First-principles data

Calculations on Ge<sub>2</sub>HfTiO<sub>6</sub> in Fm-3m with hybrid DFT (HSE06) yield a calculated smallest direct gap of 2.900 eV.
Calculations on Al3P2As in Pmm2 (+2.4% shear strain between [001] and [100]) with DFT (PBE) yield a hole mass (harmonic mean over directions) of 0.322 m_e, an energy relative to the unstrained cell of 2.239 meV/atom and a shear stress of 1.377 GPa.